Compound & Method & Remark & Result \\
\hline
gas-phase reaction Zn(C2H5)Cl → ZnHCl + C2H4 & transition-state theory on ωB97M(2)//PBE0-D3(BJ) with Lindemann falloff & the same calculation in ωB97M-V missed its lab check on main-group rates & log₁₀ of the unimolecular rate constant k_uni (s⁻¹) at 300 °C in 100 Pa of N2 -7.4 \\
the gas-phase dissociative ionization e⁻ + ReH3 → ReH2 + H⁺ + 2 e⁻ & PBE0-D3(BJ)//ωB97X-D3(BJ) & not checked against measurements; a ground state's spin is unsure & thermodynamic energy threshold E_thr at 0 K 16.24 eV \\